Simulation summary

Compound; System; Method; Ru–N internuclear separation for the new bond in the first-listed product [Å]; MBO(Ru–N) for the new bond in the first product; Partial atomic charge (Hirshfeld) on Ru in product 1 [e]; Distance between the newly bonded H and N atoms in the second product [Å]; H–N Mayer bond order in the second product (new bond)
the gas-phase protolysis Ru(Me-amd)2(CO)2 + (CH3)2NNH2 → Ru(CH3N(CH3)NH)(Me-amd)(CO)2 + HMe-amd; HMe-amd: N,N'-dimethylacetamidine, Me-amd: N,N'-dimethylacetamidinate; ωB97X-D3(BJ); 2.05; 1.10; 0.39; 1.00; 0.97